Simulation summary

Rb3AuPo (P63/m); r2SCAN+rVV10; average net Bader charge per Rb atom 0.73 e; average net Bader charge per Au atom -0.70 e; average net Bader charge per Po atom -1.48 e
SrAcCoO4 (Ama2); r2SCAN+U; average net Bader charge per Sr atom 1.59 e; average net Bader charge per Co atom 1.51 e; average net Bader charge per Ac atom 2.24 e; average net Bader charge per O atom -1.33 e